Simulation summary

r2SCAN meta-GGA run on Nb3ZnMgIn (space group I4/mmm) finished: D_calc = 7.479 g/cm³, mean nearest-neighbour distance = 2.830 Å, length of lattice vector a = 4.047 Å, lattice constant c = 26.21 Å, average bond length from In to its 12 closest atoms = 3.000 Å, average bond length from Mg to its 12 closest atoms = 3.000 Å
r2SCAN meta-GGA run on trigonal Hf6CN (space group P312) finished: D_calc = 12.89 g/cm³, mean nearest-neighbour distance = 2.241 Å, length of lattice vector a = 5.593 Å, lattice constant c = 5.217 Å, average bond length from N to its 6 closest atoms = 2.239 Å, average bond length from C to its 6 closest atoms = 2.253 Å
DFT (PBEsol) run on monoclinic GaAl2Mn6B6 (space group C2/m) finished: D_calc = 6.411 g/cm³, mean nearest-neighbour distance = 1.994 Å, length of lattice vector a = 6.311 Å, b-axis length = 11.07 Å, lattice constant c = 4.021 Å, conventional-cell β = 107.1 deg
HSE06 hybrid DFT run on orthorhombic GaInAl2P3Sb (space group Amm2) finished: D_calc = 3.967 g/cm³, mean nearest-neighbour distance = 2.420 Å, length of lattice vector a = 4.059 Å, b-axis length = 8.145 Å, lattice constant c = 11.48 Å, average bond length from In to its 4 closest atoms = 2.572 Å
r2SCAN meta-GGA run on monoclinic ZnAg2AsSe2S2 (space group C2) finished: D_calc = 5.042 g/cm³, mean nearest-neighbour distance = 2.420 Å, length of lattice vector a = 8.289 Å, b-axis length = 10.91 Å, lattice constant c = 5.863 Å, conventional-cell β = 134.1 deg
r2SCAN meta-GGA run on hafnium indium carbide MAX phase (space group P63/mmc) finished: D_calc = 11.46 g/cm³, mean nearest-neighbour distance = 2.481 Å, average bond length from In to its 12 closest atoms = 3.221 Å; vs experiment: density 11.57 g/cm³ (theoretical density from lattice parameters)
r2SCAN meta-GGA run on tetragonal AgCuPd4Sc6 (space group I4/mmm) finished: D_calc = 6.606 g/cm³, mean nearest-neighbour distance = 2.856 Å, length of lattice vector a = 4.675 Å, lattice constant c = 19.94 Å, average bond length from Cu to its 8 closest atoms = 2.892 Å, average bond length from Ag to its 8 closest atoms = 2.892 Å
rev-vdW-DF2 run on monoclinic Cu4Sb4Se3STe4 (space group Pm) finished: D_calc = 6.168 g/cm³, mean nearest-neighbour distance = 2.682 Å, length of lattice vector a = 7.201 Å, b-axis length = 4.165 Å, lattice constant c = 13.85 Å, conventional-cell β = 99.87 deg
r2SCAN meta-GGA run on monoclinic ScY2C (space group C2/c) finished: D_calc = 4.120 g/cm³, mean nearest-neighbour distance = 2.389 Å, length of lattice vector a = 6.098 Å, b-axis length = 10.85 Å, lattice constant c = 6.111 Å, conventional-cell β = 110.6 deg
r2SCAN meta-GGA run on rhombohedral CdAl2Ga6Pd6 (space group R-3) finished: D_calc = 8.179 g/cm³, mean nearest-neighbour distance = 2.531 Å, length of lattice vector a = 7.460 Å, lattice constant c = 15.46 Å, average bond length from Al to its 6 closest atoms = 2.573 Å, average bond length from Cd to its 6 closest atoms = 2.701 Å
HSE06 hybrid DFT run on tetragonal PbSnOs2V2Li2 (space group P-4m2) finished: D_calc = 11.42 g/cm³, mean nearest-neighbour distance = 2.677 Å, average bond length from Sn to its 8 closest atoms = 2.669 Å, average bond length from Pb to its 8 closest atoms = 2.705 Å
r2SCAN meta-GGA run on orthorhombic Rh5Si2Ge (space group Pbam) finished: D_calc = 9.794 g/cm³, mean nearest-neighbour distance = 2.382 Å, length of lattice vector a = 5.391 Å, b-axis length = 10.45 Å, lattice constant c = 3.872 Å, average bond length from Si to its 6 closest atoms = 2.459 Å